Q: What does r2SCAN give for Ir2MnW (space group P4/mmm)?
A: The shear modulus is 167 GPa and the Young's modulus E is 413 GPa.

Task: estimate the r2SCAN result for Chevrel-phase MgMo3Se4 (space group P-1).
Answer: shear modulus 35 GPa and Young's modulus E 88 GPa

Q: What does r2SCAN give for Al10Cu2La (space group Fmmm)?
A: The bulk modulus B_0 is 89 GPa.

Task: estimate the HSE06+D3 result for MoS2Se2W (space group Cmc2_1).
Answer: formation energy from the elements -0.8 eV atom⁻¹